Calculated properties

Q: What does r²SCAN+rVV10 give for lithium fluorosulfate (LiSO$_{3}$F) [C2/m, monoclinic]?
A: The isochoric specific heat at 298 K is 0.923 J/(g K).

Q: What does DFT (r2SCAN) give for EuSnF$_{7}$ [P2$_{1}$, monoclinic]?
A: The isochoric specific heat at 298 K is 0.472 J/(g K).

Q: What does DFT (r2SCAN) give for spinel magnesium thioaluminate?
A: The isochoric specific heat at 298 K is 0.727 J/(g K).

Q: What does r²SCAN+rVV10 give for CsLa$_{2}$CuSe$_{4}$ [Cmcm, orthorhombic]?
A: The isochoric specific heat at 298 K is 0.245 J/(g K).

Task: estimate the DFT (r2SCAN) result for Y2SiO4(CO3) [P-1].
Answer: isochoric specific heat at 298 K 0.544 J/(g K)

Q: What does DFT (r2SCAN) give for lithium metatantalate (LiTaO$_{3}$) [P$\bar{1}$, triclinic]?
A: The isochoric specific heat at 298 K is 0.391 J/(g K).

Q: What does DFT (r2SCAN) give for CaGa2O4 [Pna21]?
A: The isochoric specific heat at 298 K is 0.544 J/(g K).

Task: estimate the DFT (r2SCAN) result for magnesium dititanate (MgTi$_{2}$O$_{5}$) [C2/c, monoclinic].
Answer: isochoric specific heat at 298 K 0.729 J/(g K)

Q: What does DFT (r2SCAN) give for ferruccite (NaBF4) [Cmcm]?
A: The isochoric specific heat at 298 K is 0.973 J/(g K).

Task: estimate the r²SCAN+rVV10 result for Te$_{4}$O$_{9}$ [R$\bar{3}$, rhombohedral].
Answer: isochoric specific heat at 298 K 0.377 J/(g K)

Task: estimate the DFT (r2SCAN) result for Y2CuB4O10 [P21/c].
Answer: isochoric specific heat at 298 K 0.561 J/(g K)

Q: What does DFT (r2SCAN) give for AlSbO4 [I41md]?
A: The isochoric specific heat at 298 K is 0.475 J/(g K).

Task: estimate the r²SCAN+U result for CuNiF$_{4}$ [P2$_{1}$/c, monoclinic].
Answer: isochoric specific heat at 298 K 0.637 J/(g K)

Q: What does r²SCAN+rVV10 give for chromium phosphorus tetrasulfide (CrPS$_{4}$) [P$\bar{1}$, triclinic]?
A: The isochoric specific heat at 298 K is 0.596 J/(g K).

Task: estimate the r²SCAN+rVV10 result for Cs2AgAuCl6 [I4/mmm].
Answer: isochoric specific heat at 298 K 0.305 J/(g K)

Task: estimate the r²SCAN+rVV10 result for Ag$_{2}$TeCl$_{6}$ [R$\bar{3}$, rhombohedral].
Answer: isochoric specific heat at 298 K 0.387 J/(g K)

Task: estimate the r²SCAN+rVV10 result for BaAl$_{4}$Se$_{7}$ [Pc, monoclinic].
Answer: isochoric specific heat at 298 K 0.340 J/(g K)

Q: What does r²SCAN+rVV10 give for ZnGeSe$_{2}$ [P3m1, trigonal]?
A: The isochoric specific heat at 298 K is 0.323 J/(g K).

Task: estimate the DFT (r2SCAN) result for lanthanum tetraphosphate (La$_{2}$P$_{4}$O$_{13}$) [C2/c, monoclinic].
Answer: isochoric specific heat at 298 K 0.504 J/(g K)

Task: estimate the r²SCAN+U result for MgNiGe$_{2}$O$_{6}$ [C2/c, monoclinic].
Answer: isochoric specific heat at 298 K 0.559 J/(g K)

Q: What does DFT (r2SCAN) give for Ruddlesden-Popper dibarium stannate?
A: The isochoric specific heat at 298 K is 0.324 J/(g K).

Q: What does DFT (r2SCAN) give for Na$_{2}$MgSn [P6$_{3}$/mmc, hexagonal]?
A: The isochoric specific heat at 298 K is 0.506 J/(g K).

Task: estimate the DFT (r2SCAN) result for Ca3LaRhO6 [R-3c].
Answer: isochoric specific heat at 298 K 0.498 J/(g K)

Q: What does r²SCAN+U give for Sr$_{2}$Co(SeO$_{3}$)$_{3}$ [P$\bar{1}$, triclinic]?
A: The isochoric specific heat at 298 K is 0.477 J/(g K).